As measured, ZrSiO4 (I41/amd) has an electronic permittivity of 3.84 (zircon, at optical frequencies, approximate). ZrSiO4 (I41/amd) was studied in revPBE+D3, where its electronic permittivity equals 4.15.